Simulation summary

Mo₄TaTi [No. 216]
functional: rev-vdW-DF2
density of states within about 0.2 eV of the Fermi energy: 0.752 states/eV per atom

ReTe₂ [No. 187]
functional: optB88-vdW
density of states within about 0.2 eV of the Fermi energy: 0.799 states/eV per atom

Bi₃InTl₂ [No. 123]
functional: r2SCAN+D4
density of states within about 0.2 eV of the Fermi energy: 0.445 states/eV per atom

InCu₂ [No. 139]
functional: r2SCAN
density of states within about 0.2 eV of the Fermi energy: 0.214 states/eV per atom
average Fermi velocity: 12.54 10⁵ m/s
ΔE relative to P63/mmc: -34.58 meV per atom

MoTe₂ [No. 12]
functional: optB88-vdW
density of states within about 0.2 eV of the Fermi energy: 0.318 states/eV per atom

BaPtSi3 [I4mm], -4.5% biaxial strain in the (001) plane, other dimensions held
functional: revTPSS
density of states within about 0.2 eV of the Fermi energy: 0.281 states/eV per atom
elastic strain energy: 65.29 meV per atom
mean in-plane normal stress in the tension-positive convention: -13.39 GPa

YbNi2As2 [I4/mmm], +2% biaxial strain in the (100) plane, other dimensions held
functional: r2SCAN
remark: doubtful: the average over energy may be far from the value at the Fermi level itself, and can even change the other way
density of states within about 0.2 eV of the Fermi energy: 0.897 states/eV per atom

AgCu₇ [No. 225]
functional: r2SCAN
density of states within about 0.2 eV of the Fermi energy: 0.306 states/eV per atom
isotropic shear modulus μ (Hill approximation): 57.03 GPa
aggregate Young's modulus Y (VRH): 152.0 GPa
C11: 189.6 GPa
C12: 132.5 GPa
C44: 90.38 GPa

PtCoRuNb [No. 47], +3% biaxial strain in the (001) plane, other dimensions held
functional: HSE06
density of states within about 0.2 eV of the Fermi energy: 0.278 states/eV per atom
average Fermi velocity: 6.649 10⁵ m/s

AlGa₆Mg [No. 123], at 10 GPa
functional: LDA
density of states within about 0.2 eV of the Fermi energy: 0.337 states/eV per atom

SnCdZn₂Ca₂Ba [No. 160]
functional: PBEsol
density of states within about 0.2 eV of the Fermi energy: 0.667 states/eV per atom
isotropic shear modulus μ (Hill approximation): 17.94 GPa
aggregate Young's modulus Y (VRH): 45.37 GPa
C11: 69.68 GPa
C12: 23.74 GPa
C13: 21.81 GPa

Ga₄AgPd₃Ca₂ [No. 115], -1% biaxial strain in the (001) plane
functional: mBEEF
density of states within about 0.2 eV of the Fermi energy: 0.471 states/eV per atom

CoTa [No. 129]
functional: WC
density of states within about 0.2 eV of the Fermi energy: 1.272 states/eV per atom
average Fermi velocity: 2.018 10⁵ m/s
near-EF spin polarization: -62.34 %
largest on-site spin moment: 0.914 Bohr magnetons

FeCo2Ge4 [C2/m], +2.4% biaxial strain in the (001) plane
functional: BEEF-vdW
density of states within about 0.2 eV of the Fermi energy: 0.486 states/eV per atom
near-EF spin polarization: -7.83 %
largest on-site spin moment: 0.451 Bohr magnetons

AlAgF6 [R-3], -3% uniaxial strain along [0001]
functional: r2SCAN+D3(BJ)
remark: doubtful: the average over energy may be far from the value at the Fermi level itself, and can even change the other way
density of states within about 0.2 eV of the Fermi energy: 1.334 states/eV per atom

Mn₄WTi₅ [No. 123], at 4 GPa
functional: LDA
density of states within about 0.2 eV of the Fermi energy: 1.124 states/eV per atom

Ni₂PtSc₄Ge [No. 166]
functional: r2SCAN+rVV10
density of states within about 0.2 eV of the Fermi energy: 0.632 states/eV per atom

InFeZr₂ [No. 123]
functional: r2SCAN
remark: doubtful: it relaxed to a cell whose proportions differ from the given one's by over 8%
density of states within about 0.2 eV of the Fermi energy: 0.496 states/eV per atom
average Fermi velocity: 3.385 10⁵ m/s
near-EF spin polarization: 29.01 %
largest on-site spin moment: 2.047 Bohr magnetons

Al₄Ni₂IrCu [No. 25]
functional: TPSS
density of states within about 0.2 eV of the Fermi energy: 0.286 states/eV per atom

Ti3FePdNi3 [P4mm]
functional: PBEsol
density of states within about 0.2 eV of the Fermi energy: 1.169 states/eV per atom
near-EF spin polarization: -12.96 %
largest on-site spin moment: 2.788 Bohr magnetons

Al₃Zr₂ [No. 43], -2% biaxial strain in the (001) plane
functional: PBEsol
density of states within about 0.2 eV of the Fermi energy: 0.549 states/eV per atom
elastic strain energy: 11.53 meV per atom
mean in-plane normal stress in the tension-positive convention: -5.264 GPa

W₃Ag [No. 225]
functional: PBEsol
density of states within about 0.2 eV of the Fermi energy: 1.186 states/eV per atom

Zn₂Rh₄TiGe [No. 123], +2% biaxial strain in the (001) plane, other dimensions held
functional: PBEsol
density of states within about 0.2 eV of the Fermi energy: 0.342 states/eV per atom
elastic strain energy: 14.99 meV per atom
mean in-plane normal stress in the tension-positive convention: 8.371 GPa

La3ScBiSb3 [Amm2], on the lattice of La3YBiSb3
functional: PBEsol
density of states within about 0.2 eV of the Fermi energy: 0.163 states/eV per atom